First-principles data

According to SCAN, CaCu<sub>4</sub>SbAs in Cmmm (at 12 GPa) has a V/N of 15 Å³/atom.
At the SCAN0 level, Ga2SiSe in I-42d (+1.5% shear strain between [100] and [001]) shows a theoretical smallest valence-to-conduction band gap at the same k-point of 2.612 eV and a median energy of optical transitions of 5.253 eV.
At the HSE12 level, BeHgZn3Se5 in C2, no. 5 (Imm2-ordered, unlike-pair fraction 20%) shows a theoretical E<sub>gap</sub> of 2.2 eV.
At the PBEsol+D3(BJ) level, Ca<sub>3</sub>SiN<sub>3</sub> in R-3 (on the lattice of Sr3SiN3) shows an electron band mass of 0.68 m₀.
At the r2SCAN0 level, C<sub>5</sub>H<sub>13</sub>N<sub>3</sub>O<sub>3</sub> in P-1 (+2% biaxial strain in the (001) plane) shows a theoretical smallest valence-to-conduction band gap at the same k-point of 6.817 eV.
According to PBEsol+DMFT, RuCo<sub>2</sub>Ni in Cm (at 16 GPa) has a highest long-lived on-site d-electron moment in the paramagnetic (PM) phase of 0.470 Bohr magnetons, a max. d-shell μ<sub>inst</sub> of 1.543 Bohr magnetons and an effective mass enhancement of 1.697.
At the SOGGA level, Rb<sub>2</sub>SiSb<sub>2</sub> in Ibam (+1% biaxial strain in the (010) plane) shows a V/N of 38 Å³/atom.
At the PBEsol level, FeCo<sub>3</sub> in P4/mmm (on the lattice of FeRu3) shows a mean nearest-neighbor separation of 2.613 Å and a ⟨d<sub>NN</sub>⟩ (Co site, 12-fold coordination) of 2.622 Å.
At the r2SCAN level, CdZnGeSe<sub>4</sub> in I-4 (-4.5% biaxial strain in the (001) plane) shows a strain energy per atom of 28.89 meV/atom and an average in-plane normal stress (+ tensile, − compressive) of -4.218 GPa.
According to PBEsol, Na2PtS2 in Immm has an enthalpy of formation of -0.9 eV/atom.
According to PET-MAD-S 1.6 (machine-learned potential), W<sub>2</sub>TiSiC<sub>4</sub> in P3m1 has an elastic tensor component C<sub>44</sub> of 64.20 GPa, a ν<sub>VRH</sub> of 0.343, a longitudinal wave speed c<sub>L</sub> in a polycrystal of 5.984 km s⁻¹, a polycrystalline shear wave velocity of 2.929 km s⁻¹ and a Debye characteristic temperature from elastic data of 425.8 K.
At the r2SCAN level, Sr<sub>2</sub>BiSbO<sub>6</sub> in R-3 shows an electron band mass of 0.47 m₀.
At the SevenNet-l3i5 (machine-learned potential) level, YZrSbO<sub>6</sub> in P312 shows a V/N of 14 Å³/atom.
According to rVV10, C10H10Br2N2Pd in C2/m (-2% biaxial strain in the (100) plane) has a theoretical E<sub>gap</sub> of 1.8 eV.
According to r2SCAN, Pb<sub>4</sub>MgS<sub>2</sub>Se<sub>3</sub> in R-3m has an elastic tensor component C<sub>13</sub> of 42.29 GPa, an elastic tensor component C<sub>33</sub> of 88.72 GPa, an elastic tensor component C<sub>44</sub> of 41.21 GPa, a ν<sub>VRH</sub> of 0.279, a longitudinal wave speed c<sub>L</sub> in a polycrystal of 3.640 km s⁻¹ and a polycrystalline shear wave velocity of 2.015 km s⁻¹.
According to PET-OMat-S (machine-learned potential), VRuCoIn in P4mm (remark: without LO-TO splitting) has a highest Γ-point phonon frequency of 284 1/cm.
Experimentally, FeSi (phase not stated) has a saturation moment per atom of 0.1 μB (5 K, disordered alloy, per Fe atom, magnetisation measurements). According to r2SCAN, FeSi in P2<sub>1</sub>/c has a net magnetization of 0.5 μB/atom.
At the PBEsol level, CoPt<sub>6</sub>In in P4/mmm (remark: not the ground state) shows a V/N of 15 Å³/atom.
At the HSE06 level, YTiPd6 in Pmm2 (on the lattice of YTiAu6) shows a density of electronic states g(E) within roughly 0.2 eV on either side of the Fermi level of 0.384 states/eV per atom.
At the HSE06 level, Os<sub>2</sub>PO<sub>5</sub> in I4<sub>1</sub>/amd (remark: doubtful: it includes the strain energy of another functional's geometry) shows an enthalpy of formation of -1.1 eV/atom.
According to rigid-ion Morse (force field), Ba2SrTi3O9 in Amm2 (-4.5% biaxial strain in the (010) plane) (remark: doubtful) has a V/N of 12 Å³/atom.
At the r2SCAN level, Pt<sub>2</sub>In<sub>3</sub> in P-3m1 (-2% uniaxial strain along [11-20]) shows a density of electronic states g(E) within roughly 0.2 eV on either side of the Fermi level of 0.222 states/eV per atom and a longitudinal stress in uniaxial tension (+) or compression (−) of -1.907 GPa.
When unstrained Co (P63/mmc) is measured, the ordered moment is 1.72 μB (for Co, 0 K, neutron diffraction). At the TM level, hcp Co (-0.8% uniaxial strain along [1-100]) shows a density of electronic states g(E) within roughly 0.2 eV on either side of the Fermi level of 0.839 states/eV per atom, a spin polarization near the Fermi level of -65.89 %, a maximum atom-resolved spin moment of 1.627 Bohr magnetons, a strain energy per atom of 0.605 meV/atom and a longitudinal stress in uniaxial tension (+) or compression (−) of -2.362 GPa.
At the PBEsol level, Co<sub>3</sub>AgCu<sub>4</sub> in Cm (+1.12% shear strain between [100] and [010]) shows a net magnetization of 0.6 μB/atom.
According to PBEsol, Cd<sub>2</sub>PtO<sub>4</sub> in Cmmm has a Debye characteristic temperature from elastic data of 319.8 K.
At the OFR2 level, TaZn<sub>7</sub> in Fm-3m (-1.5% uniaxial strain along [111]) shows a theoretical E<sub>gap</sub> of 0.0 eV.
As measured, unstrained CoFe (phase not stated) has a band gap of 0 eV (metallic, no gap). At the HSEsol level, B2 CoFe (+4.5% biaxial strain in the (110) plane) shows a theoretical E<sub>gap</sub> of 0.0 eV.
According to PET-MAD-S 1.6+D3(BJ) (machine-learned potential), MgCd<sub>6</sub>Te<sub>7</sub> in R3m has a bulk modulus B of 39 GPa.
According to DD-PBE0, C<sub>20</sub>H<sub>17</sub>ClN<sub>2</sub>O<sub>4</sub> in P1 (at 3 GPa) has a theoretical E<sub>gap</sub> of 5.0 eV.
According to vdW-DF3-opt1, φ-AgIn<sub>2</sub> (+1.5% uniaxial strain along [110]) has a density of electronic states g(E) within roughly 0.2 eV on either side of the Fermi level of 0.406 states/eV per atom.
At the LDA level, Mg4ZnCdO6 in C2 (remark: doubtful: it includes the strain energy of another functional's geometry) shows an enthalpy of formation of -2.5 eV/atom.
At the PBEsol level, WTi<sub>2</sub>Ge<sub>3</sub> in Amm2 shows a V/N of 15 Å³/atom.